DFT results

Calculations on Pb2SnTiO6 [Pmm2] with MACE-MPA-0 (machine-learned potential) yield a lowest q = 0 optical phonon frequency ν_opt (minus sign if imaginary) of 42.04 cm^-1. Calculations on RuRhAl2 [P4/mmm] with LDA yield a DOS near E_F (about ±0.2 eV) of 0.398 states/eV per atom and a mean magnitude of the group velocity on the Fermi surface of 5.713 10⁵ m/s. Calculations on Ge3SiO8 [C2] (under biaxial strain of +1.6% in the (010) plane, other dimensions fixed) with PBE yield a harmonic average of the effective mass of holes over crystal directions of 3.012 m_0, a total energy per atom referenced to zero strain of 0.848 meV atom⁻¹ and a half-trace of the in-plane stress tensor (compression negative) of 0.804 GPa. With PBEsol, we obtain for TiSiC2 [Ima2] a bulk modulus K of 189 GPa. Calculations on Li6In5Sn [P3m1] with PBEsol (remark: doubtful: it includes the strain energy of another functional's geometry) yield an E_f of -0.27 eV/atom. With PBE+D3(BJ), we obtain for BiSn [Fm-3m] (+2% uniaxial strain along [110]) a total energy per atom referenced to zero strain of 1.074 meV atom⁻¹ and an axial stress under uniaxial loading (tensile positive) of 0.572 GPa. With r²SCAN+rVV10, we obtain for Ge3SO6 [Cmcm] (under 4 GPa) a calculated lowest direct band-gap energy E_dir of 3.056 eV. Calculations on CdHgS2 [P3m1] (under uniaxial strain of +2% in the [0001] direction, other dimensions fixed) with PBEsol yield an average nearest-neighbor distance of 2.552 Å, a smallest first-neighbour distance of mercury of 2.561 Å and a longest Hg–neighbour distance in the first coordination sphere of 2.570 Å. With PBE+D3(BJ), we obtain for KAgBr2 [P-3m1] (+1.5% (0001) biaxial strain) a static ε_r of 8.5. With PBE+D3(BJ), we obtain for 1T-HfS2 (-0.8% (0001) biaxial strain) an a-axis lattice constant of 3.569 Å, a lattice parameter c of 5.773 Å, a density of 6.325 g/cm³, an average nearest-neighbor distance of 2.530 Å, a smallest first-neighbour distance of hafnium of 2.530 Å and a longest Hf–neighbour distance in the first coordination sphere of 2.530 Å. In the lab, unstrained HfS2 (1T, P-3m1) shows a = 3.63 Å. In the lab, unstrained HfS2 (hexagonal, P-3m1) shows a density of 6.03 g/cm³ (theoretical density). With GW (G0W0@PBE), we obtain for Zn2SeTe [R3m] a calculated lowest direct band-gap energy E_dir of 1.452 eV. Experiment gives ZnSe0.5Te0.5 (alloy, F-43m) a band gap of 2.3 eV. Calculations on a sheet of W3S4Se2 with revPBE yield a calculated lowest direct band-gap energy E_dir of 1.746 eV. With HSE06@PBE, we obtain for WMoS3Se [Cm] (-3% (100) biaxial strain) a calculated E_g of 1.35 eV. With rVV10, we obtain for Zr2SSe2Te [P3m1] a stiffness matrix element C44 of 5.23 GPa. Calculations on Cd3SSeTe [P3m1] (-1% (11-20) biaxial strain) with PET-OMAD-S (machine-learned potential) yield a total energy per atom referenced to zero strain of 1.314 meV atom⁻¹ and a half-trace of the in-plane stress tensor (compression negative) of -0.741 GPa. Calculations on thiospinel ZnCo2S4 with PBEsol yield a mean atomic volume of 15.2 Å³ per atom. With PBE, we obtain for FePt2Ni [P4/mmm] (under uniaxial strain of -2% in the [001] direction) a magnetic moment of 1.18 μB/atom. Calculations on HgSb3 [Pm-3m] (on the lattice of HgBi3) with PBE+SOC yield a calculated E_g of 0.00 eV. With r2SCAN, we obtain for fluorite-type GeO2 a DOS near E_F (about ±0.2 eV) of 0.017 states/eV per atom. Calculations on Al2NP [P3m1] (-1% (11-20) biaxial strain) with PET-OMAD-S (machine-learned potential) yield a total energy per atom referenced to zero strain of 1.966 meV atom⁻¹ and a half-trace of the in-plane stress tensor (compression negative) of -2.178 GPa. Calculations on RuPd [P4/mmm] with PBE yield a mean atomic volume of 14.5 Å³ per atom. With PBE, we obtain for TaNbN2 [P-6m2] (-1.5% biaxial strain in the (0001) plane) a calculated E_g of 0.00 eV. Calculations on HfZr3O8 [Amm2] with PBEsol yield a mean atomic volume of 11.0 Å³ per atom. With LDA, we obtain for TiSi2O6 [C222] (-1.2% (100) biaxial strain) an a-axis lattice constant of 5.187 Å, a b-axis length of 9.256 Å, a lattice parameter c of 5.729 Å, a density of 2.415 g/cm³, an average nearest-neighbor distance of 1.630 Å and a smallest first-neighbour distance of oxygen of 1.608 Å.